DFT results

Fluorine on the oxygen site (site 2 of 2) in Cs4O5At (space group I4) (1 in 15) was studied in r²SCAN+D3(BJ)-ATM, where its substitution energy equals -3.49 eV.

Within MACE-MPA-0 (machine-learned potential), Y substituting for Lu in LuPt2Si2 (space group P4/nmm) (1 in 8) is found to have a substitution energy of -0.30 eV.

Within r2SCAN meta-GGA, antimony on the tellurium site (next to 4 Cd) in PbCd3Se2Te2 (space group Cm) (1 in 8) is found to have a substitution energy of 1.60 eV.

Within PET-OMat-S+D3(BJ) (machine-learned potential), In substituting for Cd (site 1 of 2) in MgCd2Sn3O6 (space group P1) (1 in 4) is found to have a substitution energy of -0.27 eV.

Within r2SCAN meta-GGA, arsenic on the tin site (site 2 of 4) in Si6CSn4Ge (space group P1) (1 in 12) is found to have a substitution energy of 0.36 eV.

Sn substituting for Ga in CuGaW2O8 (space group C2/c) (1 in 4) was studied in DFT-LDA (remark: doubtful: it includes the strain energy of another functional's geometry), where its substitution energy equals 1.76 eV.

Lutetium on the yttrium site (12-fold site) in Y8Te (space group P-62m) (1 in 24) was studied in r²SCAN+rVV10, where its substitution energy equals 0.13 eV.

Bi substituting for Al (next to 6 Al and 8 Ru) in Ru2Al3 (space group I4/mmm) (1 in 15) was studied in r²SCAN+SOC, where its substitution energy equals 3.22 eV.

Within rVV10, selenium on the chlorine site (site 2 of 2) in InClBr2 (space group P1) (1 in 8) is found to have a substitution energy of 2.31 eV.

Pb substituting for Cd in cinnabar-type CdTe (space group P3121) (1 in 12) was studied in optB88-vdW (remark: doubtful: it includes the strain energy of another functional's geometry), where its substitution energy equals 0.10 eV.

Within r2SCAN meta-GGA, S substituting for N in Sc3AlN2 (space group P63/mmc) (1 in 16) is found to have a substitution energy of 1.33 eV.

Niobium on the tantalum site in Ta2Co (space group I4/mcm) (1 in 16) was studied in BEEF-vdW, where its substitution energy equals 0.10 eV.

Cadmium on the gallium site in Ga2Se2Te (space group I41md) (1 in 12) was studied in GGA-PBEsol, where its substitution energy equals 1.00 eV.

Chlorine on the tellurium site (site 5 of 5) in Sn4Ge2STe5 (space group P3m1) (1 in 20) was studied in PET-OMAD-S (machine-learned potential), where its substitution energy equals -0.60 eV.

Calcium on the magnesium site in MgW2O6 (space group Pmn21) (1 in 4) was studied in GGA-PBEsol, where its substitution energy equals -1.77 eV.

Cd substituting for Zn in MgAuZn2 (space group I4/mmm) (1 in 16) was studied in TM (remark: doubtful: it includes the strain energy of another functional's geometry), where its substitution energy equals 0.25 eV.

Within HSE06 hybrid DFT, osmium on the ruthenium site in Ru2B3 (space group P63/mmc) (1 in 16) is found to have a substitution energy of 0.26 eV.

Within GGA-PBEsol, silver on the gold site (6-fold site) in Au3Sb2 (space group P21/c) (1 in 18) is found to have a substitution energy of 0.46 eV.

Within PET-MAD-S 1.6 (machine-learned potential), niobium on the tantalum site in Ta4Mo5 (space group I4/mmm) (1 in 12) is found to have a substitution energy of 0.10 eV.

Bismuth on the germanium site (site 2 of 3) in Ca2Pt3PdGe4 (space group C222) (1 in 12) was studied in rev-vdW-DF2 (remark: doubtful: it includes the strain energy of another functional's geometry), where its substitution energy equals 1.23 eV.

Within GGA-PBEsol, iron on the gallium site in Ni2GaO4 (space group I41/amd) (1 in 4) is found to have a substitution energy of 2.03 eV.

Zn substituting for Ni in Ba6NiCu (space group P-31c) (1 in 4) was studied in r2SCAN meta-GGA, where its substitution energy equals -0.22 eV.

Arsenic on the manganese site in MnN (manganese mononitride) (space group I4/mmm) (1 in 16) was studied in MACE-MPA-0 (machine-learned potential) (remark: doubtful), where its substitution energy equals 3.47 eV.

Sulfur on the tellurium site in SbTeI (antimony telluroiodide) (space group C2/m) (1 in 12) was studied in HSE06+D3(BJ) (remark: doubtful: it includes the strain energy of another functional's geometry), where its substitution energy equals -0.29 eV.

Lead on the selenium site (site 2 of 3) in HfSe3 (hafnium triselenide) (space group P21/m) (1 in 24) was studied in PET-OMat-S (machine-learned potential) (remark: doubtful: it includes the strain energy of another functional's geometry), where its substitution energy equals 0.15 eV.

Within HSE06 hybrid DFT, zirconium on the hafnium site in Ca3HfPd4 (space group P4/mmm) (1 in 4) is found to have a substitution energy of 0.01 eV.

Within GAM, phosphorus on the tellurium site (3-fold site) in Fe3Te4 (space group R-3) (1 in 16) (remark: doubtful: it includes the strain energy of another functional's geometry) is found to have a substitution energy of 0.40 eV.

Mercury on the aluminum site in Ga3AlPAs3 (space group Pmm2) (1 in 4) was studied in DFT-LDA (remark: doubtful: it includes the strain energy of another functional's geometry), where its substitution energy equals 1.81 eV.

Yttrium on the vanadium site (12-fold site) in V3B2 (space group P4/mbm) (1 in 18) was studied in GGA-PBEsol, where its substitution energy equals 4.76 eV.

Within GGA-PBEsol, hafnium on the scandium site (15-fold site) in Sc2Ni12P7 (space group P-6) (1 in 4) is found to have a substitution energy of 0.54 eV.

Within rev-vdW-DF2, zirconium on the scandium site (5-fold site) in Sc8Ru2Al (space group Cm) (1 in 24) (remark: doubtful: it includes the strain energy of another functional's geometry) is found to have a substitution energy of 0.43 eV.

Within GGA-PBEsol, Te substituting for Sb (site 2 of 2) in Rb3KAg2Sb2 (space group Pm) (1 in 8) (remark: doubtful) is found to have a substitution energy of -0.24 eV.